Simulation summary

Q: What does PBE0-D3(BJ) give for the gas-phase reaction GaMe2(StBu) → GaMe2(SH) + Me2C=CH2 (remark: not checked against measurements)?
A: The ΔH‡ (298 K), one step is 225.5 kJ/mol and the entropy of activation at 298 K and 1 bar (one step) is 33 J/(mol K).